Computed values

threefold-coordinated As with a dangling bond (bonded to one Al, one Ga and one In) near the interface of Al2O3 on As-terminated (001) In0.5Ga0.5As, 1.1 Å into the In0.5Ga0.5As from interface 1, the upper As-terminated (001) face of In0.5Ga0.5As against Al2O3, total charge 0, reaction: among the atoms of As• + NH3, a step that breaks As-As and N-H and forms As-H and As-N
functional: HSE06
remark: one path at one site in one model; an end point may not be fully relaxed; not checked against measurements
total-energy change from initial to final state: 0.74 eV

regular hafnium–oxygen bond near the interface of HfO2 on silicon(001), 1.7 Å into the amorphous HfO2 from interface 1, the upper (001) face of Si against HfO2, total charge 0, reaction: among the atoms of Hf-O + HF, a step that breaks Si-O, O-Hf, O-H and Hf-F and forms Si-F, O-H and O-Hf
functional: r2SCAN
remark: one path at one site in one model; an end point may not be fully relaxed; not checked against measurements
total-energy change from initial to final state: 1.49 eV

SiO2 on biaxially strained Si0.75Ge0.25(001) (in-plane lattice constant of Si), Si dangling bond (backed by two Si and one Ge, a centre of the Pb family) near the interface, 0.9 Å into the Si0.75Ge0.25 from interface 1, total charge 0, reaction: Si-H + H2S → Si-SH + H2
functional: r2SCAN+rVV10
remark: one path at one site in one model; the reactants have a lower arrangement; the products have a lower arrangement; not checked against measurements
total-energy change from initial to final state: 0.10 eV

a Si dangling bond (backed by one Ge, one O and one Si) near the interface of HfO2/SiO2 on Si0.5Ge0.5(001) strained to Si, 0.7 Å into the Si0.5Ge0.5 from interface 1, the upper (001) face of Si0.5Ge0.5 against SiO2, total charge 0, reaction: among the atoms of Si• + H2S, a step that breaks Ge-Si, Hf-S and S-H and forms Si-H and Si-S
functional: HSE06
remark: one path at one site in one model; not checked against measurements
total-energy change from initial to final state: 0.11 eV